Computed values

Crystal; Space group; Method; Calculated band gap Eg [eV]
monoclinic Cu2HgSCl2; C2/m; HSE06; 1.98
RhH2; P63mc; r2SCAN; 0.00